Computed values

Formula, Space group, System, Theory, Remark, Result
Cl1 H1 O1 Th1, "R-3m, rhombohedral", -, LDA, -, calculated smallest direct gap 3.818 eV
ordered Hf0.5Zr0.5Cu3 (11-20) surface, "R-3, rhombohedral", 7.4 Å thick layer, HSE06, doubtful: it includes the strain energy of another functional's geometry, surface energy 1.7 J/m2
VCuAl, P4/nmm, "(001) surface, 8.4 Å film", PBEsol, -, density of states within about 0.2 eV of the Fermi level 0.596 states/eV per atom
ordered Sr0.75Ca0.25Al2, "R3m, rhombohedral", -, r2SCAN, -, density of states within about 0.4 eV of the Fermi level 0.500 states/eV per atom
H2 K1 O2 P1, "C2/c, monoclinic", "neutral v_{H} defect, supercell size: 24 atoms", r2SCAN+D3(BJ)-ATM, doubtful, calculated widest gap near the Fermi level 2.091 eV
Ag4Al7, C2/m, -, vdW-DF3-opt1, -, density of states within about 0.4 eV of the Fermi level 0.316 states/eV per atom
Ca1 Ga11 Pd1, "P-1, triclinic", -, WC, -, density of states within about 0.4 eV of the Fermi level 0.357 states/eV per atom
CaPd4Ga6, P-6m2, "Al substituting for Ga (11-fold site), 8.33% Al", MS1, -, density of states within about 0.4 eV of the Fermi level 0.341 states/eV per atom
In9 La1 Y2, "P4/mmm, tetragonal", "Pb_{In} defect (site 3 of 4), 1/18 substitution", LDA, -, density of states within about 0.4 eV of the Fermi level 0.459 states/eV per atom
Pd3 Ti5 (1 1 0) surface, "P4/mmm, tetragonal", 4.1 Å thick layer, r2SCAN, -, density of states within about 0.2 eV of the Fermi level 1.426 states/eV per atom
D019 MoCo3, P63/mmc, "Al substituting for Mo, 1 in 6", AM05, -, density of states within about 0.4 eV of the Fermi level 1.081 states/eV per atom; net spin moment of the cell 0.010 μB; largest spin moment on one atom 0.001 μB
Bi1 Cu3 S4 (0 1 0) surface, "Pmn21, orthorhombic", 13.0 Å thick layer, HSE06, doubtful: it includes the strain energy of another functional's geometry, surface energy 0.2 J/m2